First-principles data

According to HSE06@PBE, zinc silicon nitride in R3m, no. 160 has a computed bandgap energy of 2.2 eV.
At the PBEsol level, hexagonal argentous oxide in P-3m1, no. 164 shows a stiffness matrix element C13 of 125.8 GPa, a stiffness matrix element C33 of 217.9 GPa, a stiffness matrix element C44 of 40.58 GPa, an isotropic Poisson ratio (VRH) of 0.393, a polycrystalline P-wave velocity of 4.177 km/s and a polycrystalline shear wave velocity of 1.753 km/s.
At the LDA level, NbVN2 in P-6m2, no. 187 shows an E_f of -1.5 eV atom⁻¹.
Experiment gives ZnTe (F-43m) a C44 of 31.2 GPa (cubic), a Poisson's ratio of 0.3, a longitudinal speed of sound of 3.8 km/s (298 K) and a Debye temperature of 223 K. At the PBEsol level, zinc telluride in F-43m, no. 216 shows a stiffness matrix element C44 of 32.29 GPa, an isotropic Poisson ratio (VRH) of 0.299, a polycrystalline P-wave velocity of 3.829 km/s, a polycrystalline shear wave velocity of 2.050 km/s and a Debye temperature from elastic constants of 224.8 K.